DFT results

According to HSE06+D3(BJ), monoclinic Zn2SeCl2 in C2/m, monoclinic has a calculated band gap of 1.54 eV.
According to DFT (LDA), tetragonal ZrTiAs in I4/mmm, tetragonal has a volume of 16.8 Å³ per atom.
At the hybrid DFT (HSE06) level, cubic ScRhZn4 in F-43m, cubic (+1.2% uniaxial strain along [001]) shows a calculated smallest direct gap of 0.863 eV.
At the hybrid DFT (HSE06) level, CaO2 in Cmcm shows a calculated smallest direct gap of 4.956 eV.